1. trigonal ordered AlP0.5As0.5 (#156), (0001) plane strained biaxially by +2.4%: DFT (r2SCAN) strain normal to the (0001) plane -1.017 %
2. rhombohedral ordered Ge0.4Sn0.6 (#160), (0001) plane strained biaxially by +3%: DFT (r2SCAN) strain normal to the (0001) plane -1.317 %
3. trigonal SrMn2Sb2 (strontium manganese antimonide) (#164), (0001) plane strained biaxially by +2%: DFT-PBEsol (remark: not the ground state) strain normal to the (0001) plane -1.129 %
4. rhombohedral Ca2LaNbO6 (calcium lanthanum niobium oxide) (#146), (0001) plane strained biaxially by +1%: DFT (r2SCAN) strain normal to the (0001) plane -1.021 %
5. rhombohedral Be2FrBO3F2 (#155), (0001) plane strained biaxially by +1%: DFT (r2SCAN) strain normal to the (0001) plane -1.094 %
6. rhombohedral Ga3InTe2Se2 (#160), (0001) plane strained biaxially by +1%: r²SCAN+D3(BJ) strain normal to the (0001) plane -0.699 %
7. hexagonal Hf5TiS6 (hafnium titanium sulfide) (#189), (0001) plane strained biaxially by +1%: DFT (r2SCAN) strain normal to the (0001) plane -0.641 %
8. rhombohedral ordered Sc0.25Al0.75N (#160), (0001) plane strained biaxially by +1.5%: DFT (r2SCAN) strain normal to the (0001) plane -0.635 %
9. trigonal MoW3S3Se5 (#156), (0001) plane strained biaxially by +2%: r²SCAN+D3(BJ) strain normal to the (0001) plane -0.773 %
10. trigonal TiHfSe2Te2 (#156), (0001) plane strained biaxially by -1%: r²SCAN+rVV10 strain normal to the (0001) plane 0.590 %
11. trigonal GeSi6C (#156), (0001) plane strained biaxially by +1%: DFT (r2SCAN) strain normal to the (0001) plane -0.314 %
12. hexagonal HfNiP (hafnium nickel phosphide) (#187), (0001) plane strained biaxially by +1.2%: DFT (r2SCAN) strain normal to the (0001) plane -1.141 %